Computed values

1. rhombohedral boron monosulfide, interstitial hydrogen atom (H(i)): r2SCAN+rVV10 with HSE06 band edges no. of unpaired electrons for defect charge +1 0.00, no. of unpaired electrons for defect charge 0 1, no. of unpaired electrons for defect charge -1 0.00
2. wurtzite gallium(III) nitride, migration of the boron interstitial, +3 charge state: RPA+ on r2SCAN's orbitals (remark: this method missed its lab check) ΔEm for migration in the (0 0 1) plane 1.29 eV
3. barium trisulfide in P-421m, oxygen on the sulfur site (OS), Wyckoff position 4e at (0.18, 0.68, 0.48): r2SCAN+rVV10 with HSE06 band edges (remark: further charges may be stable) full width at half maximum of the emission band at room temperature for electron capture at charge +1 0.44 eV
4. VSe4 in C2/c, (11-1) surface, ending in 2 Se over Se: r2SCAN+rVV10 out-of-plane displacement of outer selenium atoms (positive away from the slab centre) 0.00 Å
5. Sr2ScGaS5 in Cmc21, missing gallium atom (VGa): r2SCAN with HSE06 band edges (3−/2−) triple acceptor level above the valence band 1.94 eV, (3−/2−) triple acceptor level below the conduction band 0.99 eV
6. Bi1.889Au0.111Se3 in R-3m, random alloy: r2SCAN+rVV10 (remark: The cell didn't keep the structure that is given, since its atoms moved up to 1.3 Å from their sites, so its values are those of a distorted form; Its Au was calculated without spin, though such an ion may have a moment. In our three tests the state with spin was the lower, so these values may be a wrong state's) V/N 28.7 Å^3/atom
7. HfO2 in Pca21, Br migration by the interstitial mechanism, polar orthorhombic, charge -1: DFT-HSE06 (remark: In r2SCAN a form with the displaced host atom further from the guest, or the host further rearranged, lies up to 0.3 eV below the lowest compact form) migration energy along [0 0 1] 1.06 eV
8. Zn2Sn2AsP3 in C2, As vacancy: DD-RSH-CAM (0/+) donor level above the valence band 0.67 eV, (0/+) donor level below the conduction band 0.80 eV, (−/0) acceptor level above the valence band 0.93 eV, (−/0) acceptor level below the conduction band 0.54 eV
9. tetragonal strontium tungsten oxide, antisite tungsten on the strontium sublattice (WSr): r2SCAN with HSE06 band edges no. of unpaired electrons for defect charge -2 0.00
10. Bi7Nb3O18 in P1, Cl on O's site, site 1a at 0.12 0.5 0.43: r2SCAN with HSE06 band edges (remark: further charges may be stable) no. of unpaired electrons for defect charge +1 0.00, no. of unpaired electrons for defect charge 0 1
11. c-indium sesquioxide, boron on the oxygen site (BO): DFT-HSE06 (remark: further charges may be stable) (2+/3+) triple donor level above the valence band 2.37 eV, (2+/3+) triple donor level below the conduction band 0.23 eV, (+/2+) double donor level above the valence band 2.50 eV, (+/2+) double donor level below the conduction band 0.10 eV, (0/+) donor level above the valence band 2.57 eV, (0/+) donor level below the conduction band 0.03 eV
12. HfSiO4 in I41/amd, N on O's site next to Si on Hf's site: PBE0 (remark: N_O–Si_Hf(+4) may not be converged) Eb (positive if bound) for (N(O)-Si(Hf))^•••• from N(O)^•••• + Si(Hf)^× 3.59 eV